Simulation summary

InAl$_{3}$C$_{3}$ (space group P$\bar{6}$m2) by PET-MAD-S 1.6 (machine-learned potential) → elastic stiffness coefficient c$_{11}$ 232.0 GPa, elastic stiffness coefficient c$_{12}$ 110.2 GPa, elastic stiffness coefficient c$_{13}$ 47.06 GPa, elastic stiffness coefficient c$_{33}$ 272.3 GPa, elastic stiffness coefficient c$_{44}$ -4.73 GPa
ZnSnO$_{2}$ (space group P4mm) by MACE-MPA-0+D3(BJ) (machine-learned potential) (remark: doubtful: it relaxed to a cell whose proportions differ from the given one's by over 8%) → elastic stiffness coefficient c$_{11}$ 101.3 GPa, elastic stiffness coefficient c$_{12}$ 63.90 GPa, elastic stiffness coefficient c$_{13}$ 6.49 GPa, elastic stiffness coefficient c$_{33}$ 17.62 GPa, elastic stiffness coefficient c$_{44}$ -1.98 GPa
CaCdGeSe$_{3}$ (space group P$\bar{6}$) by PET-OMat-S (machine-learned potential) → elastic stiffness coefficient c$_{11}$ 59.94 GPa, elastic stiffness coefficient c$_{12}$ 47.33 GPa, elastic stiffness coefficient c$_{13}$ 14.47 GPa, elastic stiffness coefficient c$_{33}$ 85.75 GPa, elastic stiffness coefficient c$_{44}$ -3.09 GPa
HfSi$_{3}$C$_{4}$ (space group P3m1) by MACE-MPA-0 (machine-learned potential) → elastic stiffness coefficient c$_{11}$ 306.4 GPa, elastic stiffness coefficient c$_{12}$ 116.2 GPa, elastic stiffness coefficient c$_{13}$ 89.81 GPa, elastic stiffness coefficient c$_{33}$ 389.5 GPa, elastic stiffness coefficient c$_{44}$ -262.2 GPa